{"formula": "K2VBr6(001) surface", "sg": "#12", "case": "5.9 Å thick film", "xc": "PET-OMat-S (machine-learned potential)", "surface energy per unit area [J/m²]": 0.0}
{"formula": "Ta5Pt", "sg": "C2/m", "case": "(110) surface, 9.5 Å film", "xc": "HSE", "remark": "doubtful: it includes the strain energy of another functional's geometry", "surface energy per unit area [J/m²]": 3.0}
{"formula": "RuRh3(0001) surface", "sg": "#194", "case": "8.6 Å thick film", "xc": "r2SCAN+SOC", "surface energy per unit area [J/m²]": 2.3}
{"formula": "Ce2Ni2Sn(010) surface", "sg": "#71", "case": "11.5 Å thick film", "xc": "GGA-PBEsol", "surface energy per unit area [J/m²]": 1.3}
{"formula": "Ti4GeC2Bi(11-20) surface", "sg": "#187", "case": "7.9 Å thick film", "xc": "r2SCAN+SOC", "remark": "doubtful: it includes the strain energy of another functional's geometry", "surface energy per unit area [J/m²]": 1.7}
{"formula": "TiAu2Al(110) surface", "sg": "#225", "case": "6.8 Å thick film", "xc": "GGA-PBEsol", "surface energy per unit area [J/m²]": 1.4}
{"formula": "SnGe4C(010) surface", "sg": "#8", "case": "7.6 Å thick film", "xc": "DFT-LDA", "remark": "doubtful: it includes the strain energy of another functional's geometry", "surface energy per unit area [J/m²]": 0.9}
{"formula": "ScPtGa(010) surface", "sg": "#62", "case": "4.3 Å thick film", "xc": "r²SCAN", "surface energy per unit area [J/m²]": 1.6}
{"formula": "MgSc2Hf", "sg": "R-3m", "case": "(10-10) surface, 5.5 Å film", "xc": "r2SCAN+SOC", "remark": "doubtful: it includes the strain energy of another functional's geometry", "surface energy per unit area [J/m²]": 1.4}
{"formula": "NiCuAl2", "sg": "Fm-3m", "case": "(110) surface, 6.2 Å film", "xc": "DFT-LDA", "remark": "doubtful: it includes the strain energy of another functional's geometry", "surface energy per unit area [J/m²]": 1.6}
{"formula": "Cu2SiTe3(010) surface", "sg": "#43", "case": "12.5 Å thick film", "xc": "GGA-PBEsol", "surface energy per unit area [J/m²]": 0.4}
{"formula": "Sc2RuSn(110) surface", "sg": "#123", "case": "9.1 Å thick film", "xc": "vdW-DF-cx", "remark": "doubtful: it includes the strain energy of another functional's geometry", "surface energy per unit area [J/m²]": 1.6}
{"formula": "CaVGe3(10-10) surface", "sg": "#194", "case": "21.3 Å thick film", "xc": "HISS", "remark": "doubtful: it includes the strain energy of another functional's geometry", "surface energy per unit area [J/m²]": 0.9}
{"formula": "WMo2CrN4(11-20) surface", "sg": "#187", "case": "7.0 Å thick film", "xc": "GGA-PBEsol", "surface energy per unit area [J/m²]": 2.7}
{"formula": "VCr8", "sg": "I4/mmm", "case": "(100) surface, 17.0 Å film", "xc": "r²SCAN", "remark": "doubtful: a missing or small moment may come from starting with too little spin, or none", "surface energy per unit area [J/m²]": 4.1}
{"formula": "RhPt2Zn(100) surface", "sg": "#139", "case": "7.7 Å thick film", "xc": "HSEsol", "remark": "doubtful: it includes the strain energy of another functional's geometry", "surface energy per unit area [J/m²]": 2.2}
{"formula": "Mg2Ni3As(10-10) surface", "sg": "#194", "case": "8.6 Å thick film", "xc": "r²SCAN", "surface energy per unit area [J/m²]": 1.6}
{"formula": "MnNi3(100) surface", "sg": "#139", "case": "5.3 Å thick film", "xc": "r²SCAN", "surface energy per unit area [J/m²]": 2.4}
{"formula": "In5Te2SeS2", "sg": "R-3m", "case": "(11-20) surface, 6.2 Å film", "xc": "PET-OMAD-S (machine-learned potential)", "surface energy per unit area [J/m²]": 0.3}
{"formula": "Y4CSn2(100) surface", "sg": "#139", "case": "4.7 Å thick film", "xc": "HISS", "remark": "doubtful: it includes the strain energy of another functional's geometry", "surface energy per unit area [J/m²]": 1.0}
{"formula": "La2CoCuO6(11-20) surface", "sg": "#148", "case": "8.2 Å thick film", "xc": "SevenNet-l3i5 (machine-learned potential)", "surface energy per unit area [J/m²]": 0.5}
{"formula": "CrRh(110) surface", "sg": "#123", "case": "11.1 Å thick film", "xc": "r2SCAN+rVV10", "remark": "doubtful: it includes the strain energy of another functional's geometry", "surface energy per unit area [J/m²]": 1.8}
{"formula": "Rh5NiIn6", "sg": "P2/m", "case": "(001) surface, 20.5 Å film", "xc": "PET-OMat-S (machine-learned potential)", "surface energy per unit area [J/m²]": 0.9}
{"formula": "TiNb3C2P2(11-20) surface", "sg": "#156", "case": "4.9 Å thick film", "xc": "HSE", "remark": "doubtful: it includes the strain energy of another functional's geometry", "surface energy per unit area [J/m²]": 2.6}
{"formula": "YAg8(100) surface", "sg": "#139", "case": "8.8 Å thick film", "xc": "SCAN+rVV10", "remark": "doubtful: it includes the strain energy of another functional's geometry", "surface energy per unit area [J/m²]": 1.2}
{"formula": "Mg4Zn3", "sg": "P63/m", "case": "(0001) surface, 6.9 Å film", "xc": "r²SCAN", "surface energy per unit area [J/m²]": 0.7}
{"formula": "TiTcCoSn(110) surface", "sg": "#216", "case": "6.5 Å thick film", "xc": "AM05", "remark": "doubtful: it includes the strain energy of another functional's geometry", "surface energy per unit area [J/m²]": 2.2}